Calculated properties

* NiZnSe2 [R-3m]: MACE-MPA-0 (machine-learned potential) bulk modulus 85 GPa
* ordered W₀.₅Mo₀.₅Te₂ [P2₁/m, No. 11]: r2SCAN (remark: doubtful: it includes the strain energy of another functional's geometry) energy of formation -0.22 eV/atom